Ni$_2$CuO$_3$ (C2/m, monoclinic) / PBE+U (remark: doubtful) / magnetization M: 0.00 μB per atom
Bi$_2$BrICl$_4$, atomically thin sheet, in-plane ε$_{xx}$ = ε$_{yy}$ = +1.5% / RPBE / average electron effective mass: 0.79 m0
cubic TiS2 (Fd-3m), +1.5% biaxial strain in the (001) plane, other dimensions held / GGA-PBEsol / calculated bandgap: 0.00 eV [expt.: unstrained TiS2 (C6 (CdI2 type), P-3m1): optical gap = 0.7 eV (298 K, near-stoichiometric, slightly Ti-rich)]
RuHfCa$_2$O$_6$ (C2/m, monoclinic) / GGA-PBEsol / near-Fermi-level density of states (DOS, window half-width ≈ 0.2 eV): 0.297 states/eV per atom / electron spin polarization in an energy window around E$_F$: -98.84 % / largest local magnetic moment (spin contribution): 1.389 μB
GeGa2Te4 (R3m), +0.8% biaxial strain in the (0001) plane / LDA / strain-induced change in total energy: 1.151 meV per atom / average in-plane normal stress (+ tensile, − compressive): 0.774 GPa
TiSnSe4, sheet / GGA-PBEsol / near-Fermi-level density of states (DOS, window half-width ≈ 0.2 eV): 0.201 states/eV per atom
brizziite (NaSbO$_3$), (0001) in-plane biaxial strain of -1% / r²SCAN / calculated direct band gap: 3.889 eV [expt.: unstrained NaSbO3 (ilmenite, R-3): band gap = 3.6 eV]
AlYN$_2$ (P3m1, trigonal) / PET-OMat-S+D3(BJ) (machine-learned potential) / V/N: 14.1 A^3/atom